When BaBe8As2P4 (I-4m2) is calculated with r²SCAN+rVV10 (remark: without scattering by electrons), the r2SCAN-BTE κl ∥ a at 300 K is 9.87 W/m-K, the BTE-calculated b-direction phonon thermal conductivity κph at 300 K in r2SCAN is 9.87 W/m-K, the r2SCAN BTE lattice thermal conductivity along c at 300 K is 2.63 W/m-K, the isotope-pure κph at T = 300 K, averaged over directions (BTE, r2SCAN) is 7.47 W/m-K and the largest principal value of the r2SCAN BTE lattice thermal conductivity tensor at 300 K is 9.87 W/m-K.
When tetragonal palladium sulfide is calculated with r²SCAN, the r2SCAN-BTE κl ∥ a at 300 K is 24.29 W/m-K, the BTE-calculated b-direction phonon thermal conductivity κph at 300 K in r2SCAN is 24.29 W/m-K, the r2SCAN BTE lattice thermal conductivity along c at 300 K is 18.49 W/m-K, the phonon mean-free-path at a normalised accumulated thermal conductivity of 0.5 at 300 K (Peierls–Boltzmann equation, r²SCAN) is 149.5 nm, the isotope-pure κph at T = 300 K, averaged over directions (BTE, r2SCAN) is 24.67 W/m-K and the r2SCAN BTE 4ph share of heat-carrying phonon scattering at T = 300 K is 12.4 %.
When PbBi6O12 (P-1) is calculated with r²SCAN, the r2SCAN-BTE κl ∥ a at 300 K is 1.02 W/m-K, the BTE-calculated b-direction phonon thermal conductivity κph at 300 K in r2SCAN is 1.14 W/m-K, the r2SCAN BTE lattice thermal conductivity along c at 300 K is 0.96 W/m-K, the phonon mean-free-path at a normalised accumulated thermal conductivity of 0.5 at 300 K (Peierls–Boltzmann equation, r²SCAN) is 11.9 nm, the isotope-pure κph at T = 300 K, averaged over directions (BTE, r2SCAN) is 1.05 W/m-K and the r2SCAN BTE 4ph share of heat-carrying phonon scattering at T = 300 K is 10.7 %.
We ran r²SCAN on 9R-barium metasilicate and found that its r2SCAN-BTE κl ∥ a at 300 K is 3.33 W/m-K, its BTE-calculated b-direction phonon thermal conductivity κph at 300 K in r2SCAN is 3.33 W/m-K, its r2SCAN BTE lattice thermal conductivity along c at 300 K is 5.87 W/m-K, its phonon mean-free-path at a normalised accumulated thermal conductivity of 0.5 at 300 K (Peierls–Boltzmann equation, r²SCAN) is 25.8 nm, its isotope-pure κph at T = 300 K, averaged over directions (BTE, r2SCAN) is 4.19 W/m-K and its r2SCAN BTE 4ph share of heat-carrying phonon scattering at T = 300 K is 5.8 %.
When ordered W0.25Mo0.75Se2 (P-6m2) is calculated with r²SCAN+rVV10, the r2SCAN-BTE κl ∥ a at 300 K is 50.19 W/m-K, the BTE-calculated b-direction phonon thermal conductivity κph at 300 K in r2SCAN is 50.19 W/m-K, the r2SCAN BTE lattice thermal conductivity along c at 300 K is 1.42 W/m-K, the phonon mean-free-path at a normalised accumulated thermal conductivity of 0.5 at 300 K (Peierls–Boltzmann equation, r²SCAN) is 131.1 nm, the isotope-pure κph at T = 300 K, averaged over directions (BTE, r2SCAN) is 37.14 W/m-K and the r2SCAN BTE 4ph share of heat-carrying phonon scattering at T = 300 K is 1.8 %.
We ran r²SCAN on Ti6Ga2O (Fm-3m) and found that its r2SCAN-BTE κl ∥ a at 300 K is 12.89 W/m-K, its BTE-calculated b-direction phonon thermal conductivity κph at 300 K in r2SCAN is 12.89 W/m-K, its r2SCAN BTE lattice thermal conductivity along c at 300 K is 12.89 W/m-K, its phonon mean-free-path at a normalised accumulated thermal conductivity of 0.5 at 300 K (Peierls–Boltzmann equation, r²SCAN) is 24.4 nm, its isotope-pure κph at T = 300 K, averaged over directions (BTE, r2SCAN) is 13.35 W/m-K and its r2SCAN BTE 4ph share of heat-carrying phonon scattering at T = 300 K is 4.7 %.
When beryllium hydride (P4_12_12) is calculated with r²SCAN, the r2SCAN-BTE κl ∥ a at 300 K is 13.11 W/m-K, the BTE-calculated b-direction phonon thermal conductivity κph at 300 K in r2SCAN is 13.11 W/m-K, the r2SCAN BTE lattice thermal conductivity along c at 300 K is 16.79 W/m-K, the phonon mean-free-path at a normalised accumulated thermal conductivity of 0.5 at 300 K (Peierls–Boltzmann equation, r²SCAN) is 32.9 nm, the isotope-pure κph at T = 300 K, averaged over directions (BTE, r2SCAN) is 14.34 W/m-K and the r2SCAN BTE 4ph share of heat-carrying phonon scattering at T = 300 K is 33.8 %.
We ran r²SCAN on Cd2SnGeP4 (I-4) and found that its r2SCAN-BTE κl ∥ a at 300 K is 13.96 W/m-K, its BTE-calculated b-direction phonon thermal conductivity κph at 300 K in r2SCAN is 13.96 W/m-K, its r2SCAN BTE lattice thermal conductivity along c at 300 K is 12.96 W/m-K, its phonon mean-free-path at a normalised accumulated thermal conductivity of 0.5 at 300 K (Peierls–Boltzmann equation, r²SCAN) is 331.8 nm, its isotope-pure κph at T = 300 K, averaged over directions (BTE, r2SCAN) is 14.23 W/m-K and its r2SCAN BTE 4ph share of heat-carrying phonon scattering at T = 300 K is 14.8 %.
Experiment gives GaAs0.5P0.5 (alloy, F-43m) a thermal conductivity of 0.14 W/(cm K), or 14 W/(m K) (polycrystal, 273 K, Te-, Se- or Si-doped, n = 2-4e18 cm-3). When CuPt-ordered GaAs0.5P0.5 is calculated with r²SCAN, the r2SCAN-BTE κl ∥ a at 300 K is 43.44 W/m-K, the BTE-calculated b-direction phonon thermal conductivity κph at 300 K in r2SCAN is 43.44 W/m-K, the r2SCAN BTE lattice thermal conductivity along c at 300 K is 39.32 W/m-K, the phonon mean-free-path at a normalised accumulated thermal conductivity of 0.5 at 300 K (Peierls–Boltzmann equation, r²SCAN) is 343.2 nm, the isotope-pure κph at T = 300 K, averaged over directions (BTE, r2SCAN) is 43.27 W/m-K and the r2SCAN BTE 4ph share of heat-carrying phonon scattering at T = 300 K is 8.0 %.
When IrBO3 (P6_3/m) is calculated with r²SCAN, the r2SCAN-BTE κl ∥ a at 300 K is 18.23 W/m-K, the BTE-calculated b-direction phonon thermal conductivity κph at 300 K in r2SCAN is 18.23 W/m-K, the r2SCAN BTE lattice thermal conductivity along c at 300 K is 71.46 W/m-K, the phonon mean-free-path at a normalised accumulated thermal conductivity of 0.5 at 300 K (Peierls–Boltzmann equation, r²SCAN) is 75.1 nm, the isotope-pure κph at T = 300 K, averaged over directions (BTE, r2SCAN) is 36.72 W/m-K and the r2SCAN BTE 4ph share of heat-carrying phonon scattering at T = 300 K is 7.4 %.
When GaAlGeSiAs2 (P3m1) is calculated with r²SCAN, the r2SCAN-BTE κl ∥ a at 300 K is 52.88 W/m-K, the BTE-calculated b-direction phonon thermal conductivity κph at 300 K in r2SCAN is 52.88 W/m-K, the r2SCAN BTE lattice thermal conductivity along c at 300 K is 37.97 W/m-K, the phonon mean-free-path at a normalised accumulated thermal conductivity of 0.5 at 300 K (Peierls–Boltzmann equation, r²SCAN) is 258.6 nm, the isotope-pure κph at T = 300 K, averaged over directions (BTE, r2SCAN) is 51.70 W/m-K and the r2SCAN BTE 4ph share of heat-carrying phonon scattering at T = 300 K is 9.8 %.
When ordered ReSe0.5S1.5 (Imm2) is calculated with r²SCAN, the r2SCAN-BTE κl ∥ a at 300 K is 21.88 W/m-K, the BTE-calculated b-direction phonon thermal conductivity κph at 300 K in r2SCAN is 23.87 W/m-K, the r2SCAN BTE lattice thermal conductivity along c at 300 K is 22.90 W/m-K, the phonon mean-free-path at a normalised accumulated thermal conductivity of 0.5 at 300 K (Peierls–Boltzmann equation, r²SCAN) is 173.9 nm, the isotope-pure κph at T = 300 K, averaged over directions (BTE, r2SCAN) is 23.35 W/m-K and the r2SCAN BTE 4ph share of heat-carrying phonon scattering at T = 300 K is 1.0 %.
When Cu2SiTe3 (Cc) is calculated with r²SCAN+rVV10, the r2SCAN-BTE κl ∥ a at 300 K is 7.23 W/m-K, the BTE-calculated b-direction phonon thermal conductivity κph at 300 K in r2SCAN is 6.78 W/m-K, the r2SCAN BTE lattice thermal conductivity along c at 300 K is 7.03 W/m-K, the phonon mean-free-path at a normalised accumulated thermal conductivity of 0.5 at 300 K (Peierls–Boltzmann equation, r²SCAN) is 152.4 nm, the isotope-pure κph at T = 300 K, averaged over directions (BTE, r2SCAN) is 7.10 W/m-K and the r2SCAN BTE 4ph share of heat-carrying phonon scattering at T = 300 K is 12.7 %.
When Se11S (C2) is calculated with r²SCAN+rVV10, the r2SCAN-BTE κl ∥ a at 300 K is 0.70 W/m-K, the BTE-calculated b-direction phonon thermal conductivity κph at 300 K in r2SCAN is 0.79 W/m-K, the r2SCAN BTE lattice thermal conductivity along c at 300 K is 2.89 W/m-K, the phonon mean-free-path at a normalised accumulated thermal conductivity of 0.5 at 300 K (Peierls–Boltzmann equation, r²SCAN) is 11.5 nm, the isotope-pure κph at T = 300 K, averaged over directions (BTE, r2SCAN) is 1.47 W/m-K and the r2SCAN BTE 4ph share of heat-carrying phonon scattering at T = 300 K is 10.0 %.
When ScIn(BO3)2 (R-3) is calculated with r²SCAN, the r2SCAN-BTE κl ∥ a at 300 K is 14.70 W/m-K, the BTE-calculated b-direction phonon thermal conductivity κph at 300 K in r2SCAN is 14.70 W/m-K, the r2SCAN BTE lattice thermal conductivity along c at 300 K is 12.61 W/m-K, the phonon mean-free-path at a normalised accumulated thermal conductivity of 0.5 at 300 K (Peierls–Boltzmann equation, r²SCAN) is 56.8 nm, the isotope-pure κph at T = 300 K, averaged over directions (BTE, r2SCAN) is 14.17 W/m-K and the r2SCAN BTE 4ph share of heat-carrying phonon scattering at T = 300 K is 3.8 %.
When X1-lanthanum oxyorthosilicate is calculated with r²SCAN, the r2SCAN-BTE κl ∥ a at 300 K is 3.03 W/m-K, the BTE-calculated b-direction phonon thermal conductivity κph at 300 K in r2SCAN is 2.65 W/m-K, the r2SCAN BTE lattice thermal conductivity along c at 300 K is 3.45 W/m-K, the phonon mean-free-path at a normalised accumulated thermal conductivity of 0.5 at 300 K (Peierls–Boltzmann equation, r²SCAN) is 33.2 nm, the isotope-pure κph at T = 300 K, averaged over directions (BTE, r2SCAN) is 3.10 W/m-K and the r2SCAN BTE 4ph share of heat-carrying phonon scattering at T = 300 K is 4.9 %.
We ran r²SCAN on RbB2AsO6 (I-42d) and found that its r2SCAN-BTE κl ∥ a at 300 K is 1.91 W/m-K, its BTE-calculated b-direction phonon thermal conductivity κph at 300 K in r2SCAN is 1.91 W/m-K, its r2SCAN BTE lattice thermal conductivity along c at 300 K is 1.63 W/m-K, its phonon mean-free-path at a normalised accumulated thermal conductivity of 0.5 at 300 K (Peierls–Boltzmann equation, r²SCAN) is 47.1 nm, its isotope-pure κph at T = 300 K, averaged over directions (BTE, r2SCAN) is 1.82 W/m-K and its r2SCAN BTE 4ph share of heat-carrying phonon scattering at T = 300 K is 17.8 %.
We ran r²SCAN+rVV10 on Cu2MgGeTe4 (I-42m) and found that its r2SCAN-BTE κl ∥ a at 300 K is 6.68 W/m-K, its BTE-calculated b-direction phonon thermal conductivity κph at 300 K in r2SCAN is 6.68 W/m-K, its r2SCAN BTE lattice thermal conductivity along c at 300 K is 5.22 W/m-K, its phonon mean-free-path at a normalised accumulated thermal conductivity of 0.5 at 300 K (Peierls–Boltzmann equation, r²SCAN) is 93.8 nm, its isotope-pure κph at T = 300 K, averaged over directions (BTE, r2SCAN) is 6.31 W/m-K and its r2SCAN BTE 4ph share of heat-carrying phonon scattering at T = 300 K is 18.0 %.
When CdSb2 (P21/c) is calculated with r²SCAN+rVV10, the r2SCAN-BTE κl ∥ a at 300 K is 2.50 W/m-K, the BTE-calculated b-direction phonon thermal conductivity κph at 300 K in r2SCAN is 2.22 W/m-K, the r2SCAN BTE lattice thermal conductivity along c at 300 K is 3.21 W/m-K, the phonon mean-free-path at a normalised accumulated thermal conductivity of 0.5 at 300 K (Peierls–Boltzmann equation, r²SCAN) is 126.0 nm, the isotope-pure κph at T = 300 K, averaged over directions (BTE, r2SCAN) is 2.64 W/m-K and the r2SCAN BTE 4ph share of heat-carrying phonon scattering at T = 300 K is 17.3 %.
When BeO (P63mc) is measured, the thermal conductivity is 272 W/(m K) (300 K, 99.5% BeO). When BeO (bromellite, P63mc) is measured, the thermal conductivity is 370 W/(m K) (in the basal plane). When beta-beryllium oxide is calculated with r²SCAN, the r2SCAN-BTE κl ∥ a at 300 K is 159.73 W/m-K, the BTE-calculated b-direction phonon thermal conductivity κph at 300 K in r2SCAN is 159.73 W/m-K, the r2SCAN BTE lattice thermal conductivity along c at 300 K is 299.85 W/m-K, the phonon mean-free-path at a normalised accumulated thermal conductivity of 0.5 at 300 K (Peierls–Boltzmann equation, r²SCAN) is 106.7 nm, the isotope-pure κph at T = 300 K, averaged over directions (BTE, r2SCAN) is 208.12 W/m-K and the r2SCAN BTE 4ph share of heat-carrying phonon scattering at T = 300 K is 4.2 %.
We ran r²SCAN on layered lithium niobite and found that its r2SCAN-BTE κl ∥ a at 300 K is 27.82 W/m-K, its BTE-calculated b-direction phonon thermal conductivity κph at 300 K in r2SCAN is 27.82 W/m-K, its r2SCAN BTE lattice thermal conductivity along c at 300 K is 5.34 W/m-K, its phonon mean-free-path at a normalised accumulated thermal conductivity of 0.5 at 300 K (Peierls–Boltzmann equation, r²SCAN) is 21.5 nm, its isotope-pure κph at T = 300 K, averaged over directions (BTE, r2SCAN) is 20.63 W/m-K and its r2SCAN BTE 4ph share of heat-carrying phonon scattering at T = 300 K is 15.0 %.
We ran r²SCAN on kesterite copper zinc germanium sulfide and found that its r2SCAN-BTE κl ∥ a at 300 K is 8.29 W/m-K, its BTE-calculated b-direction phonon thermal conductivity κph at 300 K in r2SCAN is 8.29 W/m-K, its r2SCAN BTE lattice thermal conductivity along c at 300 K is 8.15 W/m-K, its phonon mean-free-path at a normalised accumulated thermal conductivity of 0.5 at 300 K (Peierls–Boltzmann equation, r²SCAN) is 155.0 nm, its isotope-pure κph at T = 300 K, averaged over directions (BTE, r2SCAN) is 8.32 W/m-K and its r2SCAN BTE 4ph share of heat-carrying phonon scattering at T = 300 K is 13.0 %.
We ran r²SCAN on Lu2WO6 (P2/c) and found that its r2SCAN-BTE κl ∥ a at 300 K is 4.88 W/m-K, its BTE-calculated b-direction phonon thermal conductivity κph at 300 K in r2SCAN is 5.72 W/m-K, its r2SCAN BTE lattice thermal conductivity along c at 300 K is 4.91 W/m-K, its phonon mean-free-path at a normalised accumulated thermal conductivity of 0.5 at 300 K (Peierls–Boltzmann equation, r²SCAN) is 51.2 nm, its isotope-pure κph at T = 300 K, averaged over directions (BTE, r2SCAN) is 5.10 W/m-K and its r2SCAN BTE 4ph share of heat-carrying phonon scattering at T = 300 K is 4.0 %.
When MgBeS2 (I-42d) is calculated with r²SCAN, the r2SCAN-BTE κl ∥ a at 300 K is 25.51 W/m-K, the BTE-calculated b-direction phonon thermal conductivity κph at 300 K in r2SCAN is 25.51 W/m-K, the r2SCAN BTE lattice thermal conductivity along c at 300 K is 21.43 W/m-K, the phonon mean-free-path at a normalised accumulated thermal conductivity of 0.5 at 300 K (Peierls–Boltzmann equation, r²SCAN) is 93.7 nm, the isotope-pure κph at T = 300 K, averaged over directions (BTE, r2SCAN) is 25.02 W/m-K and the r2SCAN BTE 4ph share of heat-carrying phonon scattering at T = 300 K is 6.0 %.
We ran r²SCAN+rVV10 on ordered Mg0.8Zn0.2Se (R3m) and found that its r2SCAN-BTE κl ∥ a at 300 K is 15.03 W/m-K, its BTE-calculated b-direction phonon thermal conductivity κph at 300 K in r2SCAN is 15.03 W/m-K, its r2SCAN BTE lattice thermal conductivity along c at 300 K is 10.80 W/m-K, its phonon mean-free-path at a normalised accumulated thermal conductivity of 0.5 at 300 K (Peierls–Boltzmann equation, r²SCAN) is 69.7 nm, its isotope-pure κph at T = 300 K, averaged over directions (BTE, r2SCAN) is 14.57 W/m-K and its r2SCAN BTE 4ph share of heat-carrying phonon scattering at T = 300 K is 16.3 %.
We ran r²SCAN+rVV10 on orthorhombic silicon disulfide and found that its r2SCAN-BTE κl ∥ a at 300 K is 1.07 W/m-K, its BTE-calculated b-direction phonon thermal conductivity κph at 300 K in r2SCAN is 1.21 W/m-K, its r2SCAN BTE lattice thermal conductivity along c at 300 K is 35.25 W/m-K, its phonon mean-free-path at a normalised accumulated thermal conductivity of 0.5 at 300 K (Peierls–Boltzmann equation, r²SCAN) is 29.3 nm, its isotope-pure κph at T = 300 K, averaged over directions (BTE, r2SCAN) is 12.73 W/m-K and its r2SCAN BTE 4ph share of heat-carrying phonon scattering at T = 300 K is 20.0 %.
We ran r²SCAN on Be2SiO4 (Pmn21) and found that its r2SCAN-BTE κl ∥ a at 300 K is 57.89 W/m-K, its BTE-calculated b-direction phonon thermal conductivity κph at 300 K in r2SCAN is 70.67 W/m-K, its r2SCAN BTE lattice thermal conductivity along c at 300 K is 86.87 W/m-K, its phonon mean-free-path at a normalised accumulated thermal conductivity of 0.5 at 300 K (Peierls–Boltzmann equation, r²SCAN) is 143.6 nm, its isotope-pure κph at T = 300 K, averaged over directions (BTE, r2SCAN) is 72.56 W/m-K and its r2SCAN BTE 4ph share of heat-carrying phonon scattering at T = 300 K is 1.9 %.
We ran r²SCAN+rVV10 on In4TeSe2 (Pnnm) and found that its r2SCAN-BTE κl ∥ a at 300 K is 0.54 W/m-K, its BTE-calculated b-direction phonon thermal conductivity κph at 300 K in r2SCAN is 0.71 W/m-K, its r2SCAN BTE lattice thermal conductivity along c at 300 K is 1.20 W/m-K, its phonon mean-free-path at a normalised accumulated thermal conductivity of 0.5 at 300 K (Peierls–Boltzmann equation, r²SCAN) is 22.3 nm, its isotope-pure κph at T = 300 K, averaged over directions (BTE, r2SCAN) is 0.82 W/m-K and its r2SCAN BTE 4ph share of heat-carrying phonon scattering at T = 300 K is 15.2 %.
When CsTlBa2V2O8 (P2_1) is calculated with r²SCAN, the r2SCAN-BTE κl ∥ a at 300 K is 0.47 W/m-K, the BTE-calculated b-direction phonon thermal conductivity κph at 300 K in r2SCAN is 0.56 W/m-K, the r2SCAN BTE lattice thermal conductivity along c at 300 K is 0.59 W/m-K, the phonon mean-free-path at a normalised accumulated thermal conductivity of 0.5 at 300 K (Peierls–Boltzmann equation, r²SCAN) is 2.0 nm, the isotope-pure κph at T = 300 K, averaged over directions (BTE, r2SCAN) is 0.54 W/m-K and the r2SCAN BTE 4ph share of heat-carrying phonon scattering at T = 300 K is 22.2 %.
When MgCd3Se4 (P-43m) is calculated with r²SCAN+rVV10, the r2SCAN-BTE κl ∥ a at 300 K is 4.73 W/m-K, the BTE-calculated b-direction phonon thermal conductivity κph at 300 K in r2SCAN is 4.73 W/m-K, the r2SCAN BTE lattice thermal conductivity along c at 300 K is 4.73 W/m-K, the phonon mean-free-path at a normalised accumulated thermal conductivity of 0.5 at 300 K (Peierls–Boltzmann equation, r²SCAN) is 100.6 nm, the isotope-pure κph at T = 300 K, averaged over directions (BTE, r2SCAN) is 4.80 W/m-K and the r2SCAN BTE 4ph share of heat-carrying phonon scattering at T = 300 K is 25.5 %.
We ran r²SCAN on MgGa2GeN4 (Pc) and found that its r2SCAN-BTE κl ∥ a at 300 K is 87.03 W/m-K, its BTE-calculated b-direction phonon thermal conductivity κph at 300 K in r2SCAN is 78.88 W/m-K, its r2SCAN BTE lattice thermal conductivity along c at 300 K is 97.27 W/m-K, its phonon mean-free-path at a normalised accumulated thermal conductivity of 0.5 at 300 K (Peierls–Boltzmann equation, r²SCAN) is 459.6 nm, its isotope-pure κph at T = 300 K, averaged over directions (BTE, r2SCAN) is 94.32 W/m-K and its r2SCAN BTE 4ph share of heat-carrying phonon scattering at T = 300 K is 2.7 %.
When Cs2CuVTe3S (P-1) is calculated with r²SCAN, the r2SCAN-BTE κl ∥ a at 300 K is 0.40 W/m-K, the BTE-calculated b-direction phonon thermal conductivity κph at 300 K in r2SCAN is 0.21 W/m-K, the r2SCAN BTE lattice thermal conductivity along c at 300 K is 0.16 W/m-K, the phonon mean-free-path at a normalised accumulated thermal conductivity of 0.5 at 300 K (Peierls–Boltzmann equation, r²SCAN) is 3.3 nm, the isotope-pure κph at T = 300 K, averaged over directions (BTE, r2SCAN) is 0.25 W/m-K and the r2SCAN BTE 4ph share of heat-carrying phonon scattering at T = 300 K is 19.1 %.